First-principles data

With GGA-PBEsol, we obtain for ordered Mg$_{0.5}$Zn$_{0.5}$S (R3m) a static dielectric constant κ of 7.9.

With HSE, we obtain for Ba2IrN6 (Fm-3m) a density of states N(E) averaged over approximately E$_{F}$ ± 0.2 eV of 1.022 states/eV per atom.

Calculations on Ga2AlB2N5 (R3m) (at 3 GPa) with r²SCAN yield a lattice constant a of 2.931 Å, a c lattice constant of 35.97 Å, a density of 4.804 g/cm³, a mean nearest-neighbour distance of 1.692 Å, a distance from nitrogen to the closest atom in its first coordination shell of 1.496 Å and a maximum first-shell bond length around nitrogen of 1.925 Å.

Calculations on SrSnF$_{6}$ (R-3m) with GGA-PBEsol (remark: without LO-TO splitting) yield a highest optical phonon frequency at Γ of 579 cm⁻¹.

With revTPSS, we obtain for PtWSe4 (R-3m) (remark: doubtful: it includes the strain energy of another functional's geometry) an enthalpy of formation of -0.24 eV per atom.

With r²SCAN, we obtain for BaCa3Pt6Cu2 (R3m) a lattice constant a of 5.537 Å, a c lattice constant of 25.41 Å, a density of 11.48 g/cm³ and a mean nearest-neighbour distance of 2.772 Å.

With rVV10, we obtain for C$_{5}$H$_{5}$BrNO$_{4}$Re (P-1) (remark: without LO-TO splitting) a highest optical phonon frequency at Γ of 3224 cm⁻¹.

Calculations on tetragonal SrHfO3 (I4/mcm) (-1.5% uniaxial strain along [110]) with r²SCAN (remark: doubtful) yield a harmonic mean of the directional hole effective masses of 2.317 mₑ.